| Compound | System | Functional | Remark | Shift of the vacuum level from the unmodified surface (against the potential deep in the slab) [eV] |
|---|---|---|---|---|
| (0001) face of hexagonal La2O3, initially bare, after each of 1.7 O per nm² is replaced by 2 Cl | 1.20 nm² cell | r2SCAN+rVV10 | - | 1.24 |
| fluorinated anatase TiO2(001), with 4.7 terminal F per nm², after replacing 2.3 O per nm² by 2 F each | 1.28 nm² cell | r2SCAN+rVV10 | a rebuilt layer, which a real surface needn't reach | 0.08 |
| a rearranged form of bare monoclinic ZrO2(001), after replacing 5.6 O per nm² by S | 1.07 nm² cell | r2SCAN+rVV10 | a rebuilt layer, which a real surface needn't reach | 0.93 |
| initially bare diamond(100), with symmetric dimers (2×1), after adsorbing 7.9 HF per nm² | 1.01 nm² cell | HSE06//r2SCAN+rVV10 | r2SCAN+rVV10 missed its lab check on level shifts; r2SCAN+rVV10's magnetism here may be an artefact | -0.22 |
| Ge(111), with one H on each top Ge atom, after adsorbing 9.6 H per nm² | 1.25 nm² cell | HSE06//r2SCAN+rVV10 | a rebuilt layer, which a real surface needn't reach; r2SCAN+rVV10 missed its lab check on level shifts | 0.04 |
| H-passivated 4H-SiC(000-1), one H per surface C, after H→Br exchange of 12.2 atoms per nm² | 0.98 nm² cell | RPBE//r2SCAN+rVV10 | a rebuilt layer, which a real surface needn't reach; on the hexagonally stacked one of this polytype's two terraces; r2SCAN+rVV10 missed its lab check on level shifts | 2.15 |